## cubic MgYAuCu (F-43m, cubic), (110)-oriented surface, 9.5 Å thick film
PBEsol results
vacuum work function: 3.32 eV

## trigonal SrMgAg<sub>2</sub>Zn<sub>2</sub> (P-3m1, trigonal), (11-20)-oriented surface, 6.8 Å thick film
PBEsol results
vacuum work function: 3.57 eV

## Fe4Pt3Pd2 (C2/m), (001) surface, 7.7 Å film
r2SCAN+SOC results
vacuum work function: 4.81 eV

## tetragonal TiNbMnRu (P4mm, tetragonal), (110)-oriented surface, 19.3 Å thick film
PBEsol results
vacuum work function: 4.58 eV

## orthorhombic W<sub>7</sub>Ag (Cmmm, orthorhombic), (100)-oriented surface, 7.9 Å thick film
HSE06 results
vacuum work function: 4.17 eV

## Al2VO5 (Cmcm), (001) surface, 4.8 Å film
N12 results
vacuum work function: 3.78 eV

## tetragonal LaFeSi<sub>3</sub> (I4mm, tetragonal), (100)-oriented surface, 4.1 Å thick film
r2SCAN results
vacuum work function: 3.70 eV

## rhombohedral Ni<sub>3</sub>CuAl<sub>3</sub> (R3m, rhombohedral), (11-20)-oriented surface, 4.0 Å thick film
r2SCAN results
remark: doubtful
vacuum work function: 4.30 eV

## monoclinic Zr<sub>2</sub>CoGe<sub>2</sub> (C2/m, monoclinic), (010)-oriented surface, 7.9 Å thick film
HSE06 results
vacuum work function: 4.26 eV

## rhombohedral Co<sub>2</sub>AuSn<sub>4</sub> (R-3m, rhombohedral), (10-11)-oriented surface, 10.7 Å thick film
PBEsol results
vacuum work function: 4.39 eV

## rhombohedral Ti<sub>2</sub>Ni<sub>3</sub>Cu<sub>3</sub> (R32, rhombohedral), (10-10)-oriented surface, 3.9 Å thick film
HISS results
vacuum work function: 3.91 eV

## tetragonal HfTiAuCu (P4mm, tetragonal), (110)-oriented surface, 4.6 Å thick film
r2SCAN results
vacuum work function: 4.28 eV